crystal & system & method & remark & result \\
\hline
a-InGaZnO$_4$ at a low density of 5.53 g/cm³ & O atom (neighbours Ga at 1.89 Å (which has 5 O), Zn at 1.93 Å (4 O), Zn at 1.95 Å (4 O), Zn at 2.20 Å (5 O)), defect-free, melt-quenched sample 3, broadened by 1 eV, energy scale aligned to the experimental peak of ZnO & r²SCAN with a full core hole & such values missed their lab check; a learned potential made the glass & O K-edge absorption onset at a cross section of 0.25 Mb 532.74 eV; spectral centroid E$_c$ of the oxygen K-edge absorption in the range 528 to 548 eV 538.90 eV; photon energy of the 1st of 4 absorption maxima at the oxygen K edge 534.6 eV; O K-edge absorption peak energy (2nd of 4 peaks) 539.0 eV; E$_{peak}$ (O K-edge absorption, peak 3 of 4) 542.0 eV; X-ray absorption peak energy E$_p$ (O K edge, 4th of 4 peaks) 545.5 eV \\
amorphous In-Ga-Zn-O (In:Ga:Zn = 1:3:6) & O atom (neighbours Zn at 1.83 Å (which has 3 O), Zn at 1.90 Å (4 O), Zn at 1.96 Å (4 O)), defect-free, melt-quenched sample 1, broadened by 1 eV, energy scale aligned to the experimental peak of ZnO & r²SCAN with half a core hole & such values missed their lab check; a learned potential made the glass & O K-edge absorption onset at a cross section of 0.25 Mb 531.59 eV; spectral centroid E$_c$ of the oxygen K-edge absorption in the range 528 to 548 eV 538.73 eV; photon energy of the 1st of 3 absorption maxima at the oxygen K edge 533.8 eV; O K-edge absorption peak energy (2nd of 3 peaks) 537.4 eV; E$_{peak}$ (O K-edge absorption, peak 3 of 3) 543.6 eV \\
amorphous In-Ga-Zn-O (In:Ga:Zn = 3:1:2) & O atom (of a hydroxyl; neighbours Zn at 2.07 Å (which has 4 O), In at 2.12 Å (5 O); H at 0.981 Å; 0.98 Å from the defect) at interstitial H (charge +1; as a hydroxyl; nearest metals Zn at 2.4 Å, In at 2.7 Å, In at 2.7 Å, In at 2.7 Å and Ga at 3.4 Å), broadening width 1 eV, energies corrected to reproduce the experimental peak in ZnO & r²SCAN with a full core hole & such values missed their lab check; a learned potential made the glass & O K-edge absorption onset at a cross section of 0.25 Mb 533.00 eV; spectral centroid E$_c$ of the oxygen K-edge absorption in the range 528 to 548 eV 539.23 eV; photon energy of the 1st of 2 absorption maxima at the oxygen K edge 538.2 eV; O K-edge absorption peak energy (2nd of 2 peaks) 541.4 eV \\
amorphous In-Ga-Zn oxide (In:Ga:Zn = 5:1:6) & O atom (neighbours Zn at 1.99 Å (which has 4 O), Zn at 2.05 Å (4 O), In at 2.12 Å (5 O), In at 2.20 Å (6 O)), defect-free, quenched sample 1, 1 eV broadening, energy scale calibrated to ZnO's measured peak & r²SCAN with a full core hole & such values missed their lab check; a learned potential made the glass & O K-edge absorption onset at a cross section of 0.25 Mb 531.92 eV; spectral centroid E$_c$ of the oxygen K-edge absorption in the range 528 to 548 eV 538.46 eV; photon energy of the 1st of 2 absorption maxima at the oxygen K edge 534.3 eV; O K-edge absorption peak energy (2nd of 2 peaks) 538.5 eV \\
amorphous In-Ga-Zn-O (In:Ga:Zn = 1:1:4) & O atom (neighbours Ga at 1.81 Å (which has 4 O), Zn at 1.86 Å (4 O), Zn at 2.03 Å (5 O)), defect-free, melt-quenched sample 1, broadened by 1 eV, energy scale aligned to the experimental peak of ZnO & r²SCAN with a full core hole & such values missed their lab check; a learned potential made the glass & O K-edge absorption onset at a cross section of 0.25 Mb 532.21 eV; spectral centroid E$_c$ of the oxygen K-edge absorption in the range 528 to 548 eV 538.66 eV; photon energy of the 1st of 4 absorption maxima at the oxygen K edge 535.6 eV; O K-edge absorption peak energy (2nd of 4 peaks) 538.8 eV; E$_{peak}$ (O K-edge absorption, peak 3 of 4) 541.5 eV; X-ray absorption peak energy E$_p$ (O K edge, 4th of 4 peaks) 545.3 eV \\
amorphous In-Ga-Zn-O (In:Ga:Zn = 2:1:1) & O atom (neighbours In at 2.08 Å (which has 6 O), In at 2.15 Å (4 O), In at 2.15 Å (5 O), In at 2.57 Å (5 O); 3.49 Å from the defect) at an O vacancy (charge 0; the missing O was bonded to 4 In; nearest metals In at 1.9 Å, In at 2.2 Å, In at 2.6 Å, In at 2.7 Å and Zn at 3.2 Å), broadening width 1 eV, energies corrected to reproduce the experimental peak in ZnO & LAK with a full core hole on r²SCAN geometries & such values missed their lab check; a learned potential made the glass & O K-edge absorption onset at a cross section of 0.25 Mb 531.21 eV; spectral centroid E$_c$ of the oxygen K-edge absorption in the range 528 to 548 eV 538.44 eV; photon energy of the 1st of 3 absorption maxima at the oxygen K edge 533.4 eV; O K-edge absorption peak energy (2nd of 3 peaks) 539.5 eV; E$_{peak}$ (O K-edge absorption, peak 3 of 3) 545.5 eV \\
amorphous In-Ga mixed oxide with a molar In-to-Ga ratio of 1:1 & hydroxyl's O at interstitial H (charge +1) & LAK with a full core hole on r²SCAN geometries & such values missed their lab check; a learned potential made the glass; some sites include a lasting rearrangement of the glass & O K-edge XAS onset energy averaged over the 3 sites coordinated by 3 In (at a cross section of 0.25 Mb, broadened by 1 eV, aligned to the experimental ZnO peak) 533.47 eV; average O K-edge XAS onset for the 4 atoms with 1 In and 1 Ga nearest neighbors (σ$_{abs}$ = 0.25 Mb, 1 eV broadening, calibrated against the measured peak of ZnO) 533.19 eV; mean O K-edge centroid energy for 16 sites (528–548 eV window, 1 eV broadening, calibrated against the experimental ZnO peak) 539.49 eV; centroid energy E$_c$ of the O K-edge X-ray absorption spectrum (integration window 528–548 eV, 1 eV broadening, measured ZnO peak as energy calibrant, smallest value for 16 sites) 538.89 eV; O K-edge absorption centroid (528–548 eV, 1 eV broadening, calibrated to the measured ZnO peak, maximum over 16 sites) 539.82 eV; site-to-site scatter of the normalized first moment of the O K-edge absorption spectrum (1σ, 16 sites) 0.29 eV \\
amorphous In-Ga-Zn-O (In:Ga:Zn = 4:1:1) & O atom (neighbours In at 2.16 Å (which has 6 O), In at 2.17 Å (6 O), In at 2.25 Å (5 O), In at 2.45 Å (6 O)), defect-free, melt-quenched sample 3, broadened by 1 eV, energy scale aligned to the experimental peak of ZnO & r²SCAN with a full core hole & such values missed their lab check; a learned potential made the glass & O K-edge absorption onset at a cross section of 0.25 Mb 531.28 eV; spectral centroid E$_c$ of the oxygen K-edge absorption in the range 528 to 548 eV 538.02 eV; photon energy of the 1st of 3 absorption maxima at the oxygen K edge 533.0 eV; O K-edge absorption peak energy (2nd of 3 peaks) 538.3 eV; E$_{peak}$ (O K-edge absorption, peak 3 of 3) 544.8 eV \\